DFT results

cluster of 2 niobium atoms on the molybdenum (110) surface with half a monolayer of oxygen ordered (2×1) in threefold hollow sites, lowest-energy isomer located, incl. any surface reaction / r2SCAN+rVV10 (remark: it reacts with the surface, and a lower structure may well be missing) / smallest Nb-Nb separation within the cluster 2.98 Å / nearest-neighbor distance to a surface O atom 1.90 Å / sum of the Bader charges of the cluster atoms 2.99 e / net spin magnetization of the cluster by Hirshfeld partitioning 0.0 Bohr magnetons / E_adh (vs. isolated cluster at its as-adsorbed geometry, positive if bound) 11.76 eV
Nb cluster with 3 atoms on Ti(0001), most stable horizontal arrangement / PBEsol (remark: the program warned about an electronic state; the slab's magnetism may be an artefact) / smallest Nb-Nb separation within the cluster 2.66 Å / nearest-neighbor distance to a surface Ti atom 2.57 Å / net spin magnetization of the cluster by Hirshfeld partitioning 0.0 Bohr magnetons / E_adh (vs. isolated cluster at its as-adsorbed geometry, positive if bound) 12.44 eV
3-atom niobium cluster on the bare (0001) face of β-Si3N4, most stable structure that is 3D or stands on the surface / r2SCAN+rVV10 (remark: the surface is metastable, as it has a lower form) / smallest Nb-Nb separation within the cluster 2.27 Å / nearest-neighbor distance to a surface N atom 2.00 Å / sum of the Bader charges of the cluster atoms 2.23 e / net spin magnetization of the cluster by Hirshfeld partitioning 0.4 Bohr magnetons / E_adh (vs. isolated cluster at its as-adsorbed geometry, positive if bound) 10.05 eV